DFT results

At the r2SCAN meta-GGA level, Cu$_{5}$As$_{2}$(010) (space group Ibam) (top layer a half layer of Cu, then Cu and As) shows a surface formation energy of 0.7 J/m^2.